Simulation summary

1. monoclinic InGaZnO₄ (P2/m), defect pair of the Zn vacancy and Al substituting for Ga, row-type Ga/Zn arrangement, net charge: -2, defect symmetry: C1: PBEsol at r2SCAN's lattice average distance between the defect Al atom and 3 neighboring O atoms 1.815 Å
2. alpha-quartz SiO2 (P3221), Al on Si's site next to Mg on Si's site, charge -1, C1 symmetry: RPBE at r2SCAN's lattice average distance between the defect Al atom and 3 neighboring O atoms 1.726 Å, O–O bond length at the defect 1.536 Å